Simulation summary

According to r2SCAN, a copper atom occupying a palladium lattice site (site 3 of 4) in Cr₂MnPd₉ in P4/mmm (substituted fraction x = 1/36) (remark: doubtful) has a net spin moment of the cell of 45.06 μB.
According to r2SCAN, Mg substituting for Ti in ramsdellite TiO2 in Pnma (1 in 8) has a net spin moment of the cell of 2 μB and a largest spin moment on one atom of 0.533 μB.
At the r2SCAN level, a fluorine atom occupying an oxygen lattice site in Cs₂MoOCl₅ in I4mm (substituted fraction x = 1/4) shows a net spin moment of the cell of 5 μB and a largest spin moment on one atom of 1.195 μB.
At the TASK level, a gallium atom occupying a cadmium lattice site in Mg₃CdS₄ in P4̄3m (substituted fraction x = 1/8) (remark: doubtful) shows a net spin moment of the cell of 0.997 μB.
At the PBEsol level, a neutral arsenic vacancy defect (site 1 of 3) in Ga₄AlAs₅ in I4̄m2 (50 atoms/cell) (remark: doubtful) shows a net spin moment of the cell of 0.327 μB and a largest spin moment on one atom of 0.031 μB.
According to SCAN+rVV10, In substituting for Te in SnTeS4 in Pmn21 (1 in 4) (remark: doubtful: the moment doesn't fit the electron count, so bands are partly filled on this k-mesh) has a net spin moment of the cell of 0.555 μB and a largest spin moment on one atom of 0.050 μB.
According to PBEsol+SOC, Cr substituting for Mg in MgO in Fm-3m (1 in 27) has a net spin moment of the cell of 4 μB, a largest spin moment on one atom of 3.550 μB and a largest orbital moment on one atom, in size of 0.041 μB.
At the r2SCAN level, a tantalum atom occupying a thorium lattice site in Rb₂Li₂ThO₄ in C2/m (Ta doping level: 25%) (remark: doubtful) shows a net spin moment of the cell of 1 μB.
At the TASK level, a neutral iron self-interstitial in Zr₂FePtSb₂ in I4̄2d (24 atoms/cell) (remark: doubtful) shows a net spin moment of the cell of 2 μB.
At the PBEsol level, a chromium atom occupying a zirconium lattice site in cubic BaZrO₃ in Pm3̄m (Cr doping level: 12.5%) shows a net spin moment of the cell of 2 μB and a largest spin moment on one atom of 1.746 μB.
At the r2SCAN level, an iron atom occupying a manganese lattice site in L10 MnAl (substituted fraction x = 1/16) (remark: doubtful: the k-mesh, or the interpolation on it, may be too coarse) shows a net spin moment of the cell of 43.13 μB.
According to r2SCAN, a phosphorus atom occupying an oxygen lattice site in AlVO₄ in F4̄3m (substituted fraction x = 1/16) has a net spin moment of the cell of 1 μB and a largest spin moment on one atom of 0.460 μB.
At the HSE06 level, a chlorine atom occupying an oxygen lattice site (site 1 of 3) in high-pressure δ-V₂O₅ (Cl doping level: 3.33%) (remark: doubtful) shows a net spin moment of the cell of 1 μB.
At the PBEsol level, a neutral nitrogen vacancy defect (3-fold site) in AlB₄N₅ in I4̄ (30 atoms/cell) shows a net spin moment of the cell of 0.999 μB and a largest spin moment on one atom of 0.207 μB.
At the r2SCAN+rVV10 level, a neutral iodine vacancy defect (site 2 of 2) in CuGaCl₂I₂ in P1 (36 atoms/cell) shows a net spin moment of the cell of 1 μB and a largest spin moment on one atom of 0.240 μB.
At the r2SCAN level, a manganese atom occupying a cadmium lattice site (site 1 of 2) in MgCd₃Te₄ in Pmm2 (substituted fraction x = 1/12) shows a net spin moment of the cell of 5 μB and a largest spin moment on one atom of 4.526 μB.
According to PBEsol, Li substituting for Si in orthorhombic SiS2 in Ibam (1 in 12) has a net spin moment of the cell of 1 μB and a largest spin moment on one atom of 0.503 μB.
At the LDA level, a hydrogen atom occupying an oxygen lattice site (3-fold site) in YSeO₃F in P2₁/c (substituted fraction x = 1/12) shows a net spin moment of the cell of 1 μB and a largest spin moment on one atom of 0.549 μB.
According to PBEsol, a neutral nitrogen self-interstitial in YWN₃ in Pmc2₁ (30 atoms/cell) has a net spin moment of the cell of 1 μB and a largest spin moment on one atom of 0.209 μB.
At the HSE12s level, a nitrogen atom occupying a nickel lattice site (site 1 of 2) in SrNi₄O₈ in R3̄m (N doping level: 6.25%) shows a net spin moment of the cell of 7 μB.
At the TASK level, a selenium atom occupying a nitrogen lattice site in Al₆C₃N₂ in R3̄m (substituted fraction x = 1/8) (remark: doubtful) shows a net spin moment of the cell of 0.125 μB and a largest spin moment on one atom of 0.006 μB.
According to BEEF-vdW, a ruthenium atom occupying a bismuth lattice site in skippenite (Bi₂Se₂Te) (substituted fraction x = 1/14) (remark: doubtful: the moment doesn't fit the electron count, so bands are partly filled on this k-mesh) has a net spin moment of the cell of 0.751 μB and a largest spin moment on one atom of 0.418 μB.
At the r2SCAN level, V substituting for Mg in MgAl2O4 in Cmcm (1 in 10) shows a net spin moment of the cell of 3 μB and a largest spin moment on one atom of 2.341 μB.
At the r2SCAN level, selenium at a substitutional site in C in Fd3̄m (substituted fraction x = 1/54) (remark: doubtful: the moment doesn't fit the electron count, so bands are partly filled on this k-mesh) shows a net spin moment of the cell of 0.545 μB and a largest spin moment on one atom of 0.086 μB.
According to r2SCAN+D3(BJ)-ATM, C substituting for N (3-fold site) in BaN3Cl in P21/m (1 in 18) has a net spin moment of the cell of 1 μB and a largest spin moment on one atom of 0.288 μB.
At the PBEsol level, Au substituting for Se (4-fold site) in Bi2Se3O10 in C2/c (1 in 6) shows a net spin moment of the cell of 3 μB and a largest spin moment on one atom of 0.426 μB.
According to vdW-DF-C09, a neutral hydrogen vacancy defect (5-fold site) in CsKPdH₂ in I4mm (25 atoms/cell) has a net spin moment of the cell of 1 μB and a largest spin moment on one atom of 0.321 μB.
According to r2SCAN+SOC, Pb substituting for Na in NaLiS in P4/nmm (25% Pb) (remark: doubtful: the moment doesn't fit the electron count, so bands are partly filled on this k-mesh) has a net spin moment of the cell of 0.662 μB, a largest spin moment on one atom of 0.192 μB and a largest orbital moment on one atom, in size of 0.001 μB.
At the r2SCAN level, neutral rubidium on the lanthanum site in Rb₂LaBiSe₄ in P2/m (32 atoms/cell) (remark: doubtful: the moment doesn't fit the electron count, so bands are partly filled on this k-mesh) shows a net spin moment of the cell of 1.745 μB and a largest spin moment on one atom of 0.101 μB.
At the LDA level, an antimony atom occupying a tin lattice site in Co₄Ga₃Sn in R3̄m (substituted fraction x = 1/4) (remark: doubtful) shows a net spin moment of the cell of 6.302 μB.
At the PBEsol+U level, a neutral oxygen vacancy defect (10-fold site) in CaPuO₄ in R3̄m (24 atoms/cell) shows a net spin moment of the cell of 10 μB and a largest spin moment on one atom of 3.391 μB.
According to rVV10, a neutral Ta-on-Sc antisite in ScTaO4 in P2/m (24-atom cell) has a net spin moment of the cell of 1.967 μB and a largest spin moment on one atom of 0.220 μB.